{"compound": "Ag2CdS2Se2Si", "space_group": "C2, no. 5", "system": "Na dopant on a Cd site (Na_Cd)", "method": "a hydrogen-like model (on r2SCAN's band mass)", "remark": "a hydrogen-like estimate", "acceptor ionization energy [eV]": 0.15, "ionisation energy of the defect's deepest level with respect to the closer band edge [eV]": 0.15}
{"compound": "BiAsTe3", "space_group": "P21/m", "system": "Co on As's site", "method": "r2SCAN+rVV10, against HSE06's band edges", "acceptor ionization energy [eV]": 0.57, "ionisation energy of the defect's deepest level with respect to the closer band edge [eV]": 0.30}